- C4H8N2O4 (#12), +3.6% shear strain between [100] and [010]: OFR2 (remark: doubtful) mean electron mass 1.84 electron masses